At the rev-vdW-DF2 level, Ga₄Se₃Te₃ in C2/m, monoclinic (cell parameters taken from Sb₄Se₃Te₃) shows an average nearest-neighbor distance ⟨dNN⟩ of 2.697 Å and an average nearest-neighbor distance at the 6-coordinate Ga site of 2.885 Å.
According to PBE, HfZr4CN4 in R3m (+3% biaxial strain in the (0001) plane, other dimensions held) has an average nearest-neighbor distance ⟨dNN⟩ of 2.327 Å, a minimum first-shell coordination distance d_min of Hf of 2.302 Å and a longest Hf bond length in the first coordination shell of 2.304 Å.
At the PBEsol level, B1 indium(III) nitride (remark: doubtful) shows an average nearest-neighbor distance ⟨dNN⟩ of 2.325 Å and an average nearest-neighbor distance at the 6-coordinate In site of 2.325 Å.
At the r2SCAN level, SrHf5 in P2/m (+2.25% uniaxial strain along [010], other dimensions held) shows an average nearest-neighbor distance ⟨dNN⟩ of 3.067 Å, a minimum first-shell coordination distance d_min of Sr of 3.247 Å and a longest Sr bond length in the first coordination shell of 3.656 Å.
At the r2SCAN+D3(BJ) level, Sn₃ZrS₄Se₄ in P-3m1, trigonal (cell parameters taken from Sn₃GeS₄Se₄) shows an average nearest-neighbor distance ⟨dNN⟩ of 2.614 Å and an average nearest-neighbor distance at the 6-coordinate Zr site of 2.565 Å.
At the PBE level, InAlSb₂ in R3m, rhombohedral (cell parameters taken from InGaSb₂) shows an average nearest-neighbor distance ⟨dNN⟩ of 2.740 Å and an average nearest-neighbor distance at the 4-coordinate Al site of 2.737 Å.
According to r2SCAN, TaNbCN in P3m1 (+2.4% uniaxial strain along [0001], other dimensions held) has an average nearest-neighbor distance ⟨dNN⟩ of 2.259 Å, a minimum first-shell coordination distance d_min of N of 2.273 Å and a longest N bond length in the first coordination shell of 2.292 Å.
At the PBEsol level, Cd4SiS6 in Cc (+1.8% shear strain between [010] and [100]) shows an average nearest-neighbor distance ⟨dNN⟩ of 2.338 Å, a minimum first-shell coordination distance d_min of S of 2.116 Å and a longest S bond length in the first coordination shell of 2.539 Å.